Within r2SCAN meta-GGA, a Pd4Si(001) slab (No. 65) (terminated by half a layer of Pd, with Pd2Si beneath) is found to have a surface formation energy of 1.6 J/m^2.